Simulation summary

crystal & symmetry & case & method & result \\
\hline
Ba5Bi2OTe & P4/mmm & - & HSE06 hybrid DFT & calculated band gap 1.00 eV \\
Ag$_{3}$LaGa$_{2}$O$_{6}$ & C2/m & uniaxial [100] strain of -2% & r2SCAN meta-GGA & volume 13.8 Å³ per atom \\
InAl$_{5}$As$_{5}$Sb & Cm & uniaxial strain ∥ [010]: +1.6%, transverse dimensions constant & r2SCAN meta-GGA & energy relative to the unstrained cell 2.458 meV/atom; uniaxial stress, positive in tension 1.974 GPa \\
MgIn$_{2}$ZnSn$_{2}$ & Ibam & - & r2SCAN meta-GGA & volume 24.6 Å³ per atom \\